1. (111)-oriented TiN with O on every N site of the next growth layer and H attached to one of every three such O atoms, N atom (in H5N2, which has no bond to the surface; bonded to 2 H and N; donating an H bond to O) of reacted N2H4 (turned into H5N2 (with H from the slab, with no bond to the surface)), adsorbed at an areal density of 1.08/nm²: r²SCAN ΔSCF on r²SCAN+rVV10 geometries (remark: not checked against measurements; an idealized termination; other products may be lower) initial-state part of the N 1s XPS chemical shift relative to nitrogen with 2 H and one N as bonded neighbors in N2H4 vapor (work function of the surface before adsorption added) 1.42 eV